r2SCAN+rVV10 run on Li(110) on top of MgAl₂O₄(001) finished: interfacial distance = 1.88 Å
r2SCAN+rVV10 run on Cu(111) on top of SnO₂(110) finished: interfacial distance = 1.53 Å
r2SCAN+rVV10 run on Cu(001) on Na2O(110) (antifluorite structure) finished: interfacial distance = 2.29 Å
r2SCAN+rVV10 run on Cu(111) on SiC(110) (zinc blende structure) finished: interfacial distance = 1.86 Å
r2SCAN+rVV10 run on Ca(111) on top of graphite-structured C(0001) finished: interfacial distance = 2.36 Å
r2SCAN+rVV10 run on Ag(001) on top of rutile-structured TiO₂(110) finished: interfacial distance = 1.89 Å
r2SCAN+rVV10 run on W(110) on MgF2(101) (rutile structure) finished: interfacial distance = 2.15 Å
r2SCAN+rVV10 run on Rh(001) on top of AlN(101̄0) finished: interfacial distance = 1.94 Å